Calculated properties

HfO<sub>2</sub> in Pca2<sub>1</sub>, orthorhombic, V<sub>O</sub>–Sc<sub>Hf</sub> center, charge +2, spin 1/2, on the O site with 3 Hf at a mean 2.10 Å, about C1 symmetry, nucleus: Sc with 6 O at 2.05 to 2.26 Å, part of the defect, 2.26 Å from the atom with the most spin by DD-PBE0 on HSE06 geometries (remark: not checked against measurements; the electron may be partly the host's own; the sign means little, as η is near 1) -> C<sub>Q</sub>(⁴⁵Sc) -32.6 MHz
MgO, Sc<sub>Mg</sub>–Al<sub>Mg</sub> center, charge +1, spin 1/2, about C2v symmetry, nucleus: Sc with 6 O at 2.13 to 2.20 Å, part of the defect and with the most spin by r2SCAN on HSE06 geometries (remark: not checked against measurements) -> C<sub>Q</sub>(⁴⁵Sc) 5.06 MHz
wurtzite GaN in P63mc, Sc on Ga's site next to interstitial N, charge +2, spin 1/2, about Cs symmetry, nucleus: Sc with 6 N at 2.02 to 2.40 Å, part of the defect, 2.36 Å from the atom with the most spin by r2SCAN on HSE06 geometries (remark: not checked against measurements) -> C<sub>Q</sub>(⁴⁵Sc) -45.7 MHz
HfO<sub>4</sub>Zr in Pc, monoclinic, Sc<sub>Hf</sub>–F<sub>O</sub> center, polar orthorhombic phase, Hf and Zr in alternate (001) planes, charge -1, spin 1/2, on the O site with 2 Hf and 1 Zr at a mean 2.11 Å, about C1 symmetry, nucleus: Sc with 6 O at 2.11 to 2.34 Å and 1 F at 2.13 Å, part of the defect, 3.97 Å from the atom with the most spin by r2SCAN on HSE06 geometries (remark: not checked against measurements) -> C<sub>Q</sub>(⁴⁵Sc) 12.7 MHz